Calculated properties

At the harmonic transition-state theory on r2SCAN+rVV10//rev-vdW-DF2 level, *CHNH2 → *CNH2 + *H over Mo(110) (remark: the same calculation in rev-vdW-DF2 missed its lab check on barriers) shows a log10 of the forward rate constant in s⁻¹ (200 °C) of 10.4, a log10 of the forward rate constant in s⁻¹ (300 °C) of 10.9, a log10 of the forward rate constant in s⁻¹ (400 °C) of 11.2 and a log10 of the backward rate constant in s⁻¹ (300 °C, per site at unit coverages) of 4.7.